Calculated properties

| Crystal | Case | Theory | Remark | Ga 1s XPS binding energy shift (initial-state approximation) referenced to the mean of all Ga sites in the defect-free film [eV] | Initial-state Ga 1s core-level binding energy shift relative to the same atom in the defect-free structure [eV] |
|---|---|---|---|---|---|
| amorphous Ga-Zn-O with Ga:Zn = 5:1 | Ga atom (bonded to 4 O; 2.73 Å from the defect) at an O vacancy (charge +2; the missing O was bonded to 3 Ga; nearest metals Ga at 2.6 Å, Ga at 2.7 Å, Ga at 2.8 Å, Ga at 3.0 Å and Ga at 3.4 Å) | r2SCAN meta-GGA | not checked against measurements; a learned potential made the glass; without the cell's charged background, about 0.2 eV higher per unit of positive charge; with the core hole its sign may differ | 0.16 | -0.08 |